DFT results

## α-aluminium trifluoride (space group R-3c, #167), point defect Au_Al
HSE results
remark: this charge state isn't settled
dNN(Au–F) at q = -1: 2.09 Å
Δr(Au) from the lattice site, q = -1: 0.00 Å
dNN(Au–F) at q = -2: 2.12 Å
Δr(Au) from the lattice site, q = -2: 0.72 Å
dNN(Au–Al) at q = -4: 2.27 Å
Δr(Au) from the lattice site, q = -4: 1.49 Å